DFT results

Crystal	System	Method	Result
aqueous [Ni(C8H4O4)(H2O)5]	octahedral, triplet, ligand bound by 1 carboxyl O; ligand, in any protonation state: phthalate	B3LYP-D4/C-PCM with 12 explicit outer waters	⟨r(Ni–O_carboxyl)⟩ 2.068 angstrom; average Ni–O_w bond distance 2.095 angstrom; number of hydrogen bonds donated to outer-sphere water molecules 6; number of hydrogen bonds accepted from outer-sphere water molecules 7
[Ni(C6H4NO2)(H2O)4]+ in water	octahedral, triplet, ligand bound by 1 carboxyl O and 1 ring N; ligand, in any protonation state: picolinate	B3LYP-D4/C-PCM with 12 explicit outer waters	⟨r(Ni–O_carboxyl)⟩ 2.056 angstrom; mean Ni–N_ring bond distance 2.061 angstrom; average Ni–O_w bond distance 2.119 angstrom; number of hydrogen bonds donated to outer-sphere water molecules 7; number of hydrogen bonds accepted from outer-sphere water molecules 5